{"formula": "Rh₄Bi₄Se₃S", "sg": "No. 146", "case": "-0.8% strain applied along the [112̄0] axis", "xc": "PET-OMAD-S (machine-learned potential)", "strain energy [meV per atom]": 0.512, "uniaxial normal stress (compression negative) [GPa]": -1.058}
{"formula": "RaBe₂AsP", "sg": "No. 63", "xc": "PBEsol", "remark": "doubtful: the gap is so narrow that the bands may be inverted", "electron band mass [mₑ]": 0.48}
{"formula": "HfWNbC₃", "sg": "No. 107", "xc": "r2SCAN+D3(BJ)+SOC", "N(E) within ~0.2 eV of EF [states/eV per atom]": 0.367}
{"formula": "Ba2AlNbO6", "sg": "Fm-3m", "xc": "LDA", "calculated band-gap energy [eV]": 3.1}